Simulation summary

| compound | system | theory | remark | charge state stable throughout the band gap of amorphous InGa₃Zn₂O₈ [e] |
|---|---|---|---|---|
| interstitial B atom in the vicinity of the a-Al₂O₃/a-InGa₃Zn₂O₈ interface | 1.4 Å into the amorphous InGa3Zn2O8 from interface 2, bonded to 4 O at charge +3, bonded to 1 Ga + 2 O at charge +1 | r2SCAN | one site in one model; shallow levels aren't counted; includes a wider rearrangement of the stack; its depth differs with its charge | 3 |